Simulation summary

Crystal, System, Functional, Remark, Result
bare Cu(100), "Si atom (in H8NSi3; bonded to 3 H and N, and to Cu of the surface) of reacted trisilylamine (split into H8NSi3 (on Cu) and H (on Cu)), coverage 0.99 per nm²", r2SCAN+rVV10, other products may be lower, shortest bond length Si-H 1.48 Å; longest bond length Si-H 1.54 Å; bond length Si-N 1.74 Å; bond length Si-Cu (to the surface) 2.79 Å; height above the adsorbate-free surface's top heavy atom 2.6 Å
"uncovered (100) face of Si0.5Ge0.5, reconstructed into asymmetric dimers with primitive (2×2) periodicity", "Si atom (in SiH3; bonded to 3 H, and to Ge of the surface) of reacted trisilylamine (split into SiH3 (on Ge) and H6NSi2 (on Si)), coverage 0.82 per nm²", r2SCAN+rVV10, one random arrangement of the alloy; other products may be lower, shortest bond length Si-H 1.48 Å; longest bond length Si-H 1.49 Å; bond length Si-Ge (to the surface) 2.38 Å; height above the adsorbate-free surface's top heavy atom 1.7 Å
clean (001)-oriented C54 TiSi2 surface, "Si atom (bonded to 3 H and Cl, and to Ti of the surface) of intact adsorbed SiH3Cl, coverage 0.64 per nm²", r2SCAN+rVV10, "the thin slab distorts; the surface is metastable, as it has a lower form; at best metastable, as a reacted form is lower", shortest bond length Si-H 1.49 Å; longest bond length Si-H 1.72 Å; bond length Si-Cl 2.12 Å; bond length Si-Ti (to the surface) 2.60 Å; height above the adsorbate-free surface's top heavy atom 2.0 Å
bare wurtzite ZnO(10-10) surface, "Si atom (in SiH3; bonded to 3 H, and to O of the surface) of reacted SiH4 (split into SiH3 (on O) and H (on Zn)), coverage 0.75 per nm²", r2SCAN+rVV10, other products may be lower, shortest bond length Si-H 1.47 Å; longest bond length Si-H 1.55 Å; bond length Si-O (to the surface) 1.65 Å; height above the adsorbate-free surface's top heavy atom 1.6 Å